Calculated properties

Bi₃Se₄ (R3̄m, No. 166) | DFT-r2SCAN | magnetic moment per atom: 0.00 Bohr magnetons per atom